HfFe2Pd8 in C2/m by r2SCAN → hafnium 5d density of states at the Fermi energy per eV per hafnium atom 0.54, iron 3d density of states at the Fermi energy per eV per iron atom 0.82, palladium 4d density of states at the Fermi energy per eV per palladium atom 0.27